First-principles data

ScCo3B2 (P6/mmm) by HSE06 => DOS within ~0.2 eV of EF 0.283 states/eV per atom
CuAl2-type Ta2Ni, ε_biax = +1.5% in the (001) plane by r2SCAN => DOS within ~0.2 eV of EF 0.870 states/eV per atom, energy difference ΔE with respect to the unstrained lattice 9.597 meV per atom, average of the two in-plane principal stresses (tension taken as positive) 6.478 GPa